First-principles data

1. freestanding (-111)-oriented monoclinic ZrO2 (P21/c) thin film with a thickness of 6 cation layers, 2 H2O per face per 44 Å² cell, 2 La_Zr and 1 O vacancy, dopants in the central layers: r2SCAN+rVV10 (remark: not checked against measurements) site-averaged lanthanum effective coordination number 6.55, average La–ligand distance in the first coordination shell 2.409 Å, mean QTAIM charge of La 2.13 e, shortest La–La distance 3.66 Å, separation of the closest La–V_O pair 1.65 Å, change in bond vectors far from the dopant atoms (mean) 0.06 Å